H2 adsorbed on O-Mo(CO)₃(cht·H)*-decorated amorphous TiO₂ (4.1 OH per nm²), made by O-H* + Mo(cht)(CO)₃ → O-Mo(CO)₃(cht·H)* (1.46 nm² supercell, gas pressure 10 Pa) was studied in transition-state theory on HSE06-D3(BJ)//r²SCAN+rVV10 (remark: not checked against measurements; one patch of a glass that a learned potential made), where its log10 of the equilibrium fractional coverage by the intact molecule, ignoring reactions (250 °C) equals -8.6.
The reaction InCp → C5H4In* + H* (by C-H scission; InCp = (cyclopentadienyl)indium) at a full inhibitor layer of aniline (bound by aniline → C6H6N* + ½ H2; 2.6 per nm²) on bare Mo(110) slab (surface cell area 1.54 nm²) was studied in optB88-vdW//r²SCAN+rVV10 (remark: not checked against measurements; the inhibitors move aside, over an unknown barrier), where its reaction energy (from the separated reactants to the adsorbed products) equals -0.28 eV.
Within optB88-vdW//r²SCAN+rVV10, tetrakis(dimethylamido)hafnium adsorbed on a full inhibitor layer of butanethiol (bound by BuSH → C4H9S* + H*; 0.8 per nm²) on adsorbate-free amorphous HfO₂ (surface cell area 1.19 nm²) (remark: not checked against measurements; one patch of a glass that a learned potential made) is found to have a molecular adsorption energy (negative if bound) of -3.09 eV.
Within RPBE//r²SCAN+rVV10, H2O adsorbed on a full inhibitor layer of N,N-dimethylaniline (bound by PhNMe2 → C8H10N* + ½ H2; 1.9 per nm²) on bare Ru(0001) (1.57 nm² cell) (remark: r2SCAN+rVV10 missed its lab check on layers' densities and losses) is found to have a molecular adsorption energy (negative if bound) of 0.08 eV.
The reaction [C2H5S2]* + Ru(EtCp)2 → EtCp* + [C2H5S2]Ru(EtCp)* (Ru(EtCp)2 = bis(ethylcyclopentadienyl)ruthenium) at a full inhibitor layer of 1,2-ethanedithiol (bound by ethanedithiol → C2H5S2* + ½ H2; 3.4 per nm²), less one molecule per cell, on TiN(100) (clean surface) (1.78 nm² supercell, gas pressure 10 Pa) was studied in transition-state theory on r²SCAN+rVV10 (remark: not checked against measurements; an unconfirmed saddle; other bonds change too; the reference layer relaxed to a lower form; with estimated vibrations), where its Arrhenius activation energy of the reaction from the adsorbed state (250 °C) equals 2.15 eV, its log10 of the prefactor of the reaction from the adsorbed state in s⁻¹ (250 °C) equals 13.5, its log10 of the rate constant of the reaction from the adsorbed state in s⁻¹ (250 °C) equals -7.2, its log10 of the reverse rate constant in s⁻¹ (250 °C) equals 3.7 and its log10 of the forward rate per site in s⁻¹, ignoring the reverse reaction (250 °C) equals -10.4.
Within transition-state theory on rev-vdW-DF2//r²SCAN+rVV10, the reaction Mo(NtBu)2(NMe2)2 → Mo(NtBu)(NMe2)2* + NtBu* (Mo(NtBu)2(NMe2)2 = bis(tert-butylimido)bis(dimethylamido)molybdenum) at a full inhibitor layer of butanethiol (bound by BuSH → C4H9S* + ½ H2; 6.1 per nm²) on bare W(110) slab (1.48 nm² supercell, gas pressure 10 Pa) (remark: not checked against measurements; a surface atom is drawn up, over an unknown barrier; from a constrained structure, not a true saddle; the final products' energy is unknown; the top may be a constrained point on the way into the layer; with estimated vibrations) is found to have a log10 of the net rate per site in s⁻¹, ignoring competing reactions (150 °C) of -111.7, a log10 of the net rate per site in s⁻¹, ignoring competing reactions (250 °C) of -91.6 and a log10 of the net rate per site in s⁻¹, ignoring competing reactions (350 °C) of -78.0.
H2 adsorbed on amorphous WO3 with 4.1 OH per nm² (a model of tungsten's native oxide), carrying the product of Mo(PhEt)2 → Mo(PhEt)* + PhEt (surface cell area 1.46 nm²) was studied in r²SCAN+rVV10 (remark: one patch of a glass that a learned potential made; the precursor's own reaction is doubtful), where its change in the cell's dipole moment on adsorption (positive if its positive end points outward) equals -0.01 e Å, its zero-point correction to the adsorption energy equals 0.06 eV and its harmonic entropy of adsorption (250 °C, 1 bar) equals -80 J/(mol K).
H2 adsorbed on a-Al₂O₃ (7.2 OH/nm²) bearing O-Ru(EtCp)* formed by O-H* + Ru(EtCp)(NC4H4) → O-Ru(EtCp)* + C4H4NH (surface cell area 1.11 nm²) was studied in r²SCAN+rVV10 (remark: one patch of a glass that a learned potential made; the precursor's own reaction is doubtful; the reference surface relaxed to a lower form; the slab has a lower form), where its shortest distance from the molecule's H to the surface's Ru equals 1.71 Å, its elongation of the molecule's most stretched H-H bond on adsorption equals 18 % and its net Bader charge of the adsorbed molecule equals -0.04 e.
Within r²SCAN+rVV10, Mo(CO)6 adsorbed on bare tetragonal W₂N(001), β-Mo₂N-type (surface cell area 1.46 nm²) (remark: a lower, reacted state exists; its electronic state is in doubt; the slab has a lower form) is found to have a change in the cell's dipole moment on adsorption (positive if its positive end points outward) of -0.67 e Å, a change in work function on adsorption of 0.81 eV and a zero-point correction to the adsorption energy of -0.03 eV.
The reaction Si-H* + MoOCl4 → Si-Cl* + MoHOCl3 on H-covered Si₀.₅Ge₀.₅(100)-(2×1) in which both atoms of every dimer carry one H each (surface cell area 1.22 nm²) was studied in r²SCAN+rVV10 (remark: one random arrangement of the alloy), where its length of the new Si-Cl bond in the product equals 2.08 Å.
Within optB88-vdW//r²SCAN+rVV10, (cyclopentadienyl)tris(dimethylamido)hafnium adsorbed on a full inhibitor layer of isopropanol (bound by iPrOH → C3H7O* + ½ H2; 3.4 per nm²) on bare Cu(111) slab (surface cell area 1.48 nm²) (remark: not checked against measurements) is found to have a molecular adsorption energy (negative if bound) of -0.87 eV.
Within rev-vdW-DF2//r²SCAN+rVV10, the reaction [C4H9O3P]H* + MoCl5 → [C4H9O3P]MoCl4* + HCl at a full inhibitor layer of butylphosphonic acid (bound by BuPO3H2 + OH* → PC4H10O3* + H2O; 3.4 per nm²) on a-MoO₃ with 4.1 OH/nm² (Mo native oxide model) (surface cell area 1.46 nm²) (remark: not checked against measurements; from a constrained structure, not a true saddle; one patch of a glass that a learned potential made; the products lie above the transition state) is found to have a transition-state energy (relative to the separated reactants) of -0.40 eV.